Simulation summary

| crystal | system | theory | remark | result |
|---|---|---|---|---|
| cluster of 2 Pt atoms on Ru(0001) precovered with 0.25 ML of O at hcp sites in a (2×2) pattern | lowest-energy flat-lying configuration | r²SCAN+rVV10 | the slab's magnetism may be an artefact | min. d(Pt–Pt), intracluster 2.61 Å; shortest distance to a surface Ru atom 2.56 Å; net atomic charge summed over the cluster, Bader method -0.43 e; total Hirshfeld spin moment of the cluster 0.0 μ_B; energy to detach the cluster from the support with its shape held frozen (positive if bound) 7.06 eV |
| 2-atom platinum nucleus on the clean GaN(10-10) surface | lowest-energy flat-lying configuration | r²SCAN+rVV10 | - | min. d(Pt–Pt), intracluster 2.51 Å; shortest distance to a surface N atom 2.08 Å; net atomic charge summed over the cluster, Bader method -0.21 e; total Hirshfeld spin moment of the cluster 1.6 μ_B; energy to detach the cluster from the support with its shape held frozen (positive if bound) 5.50 eV |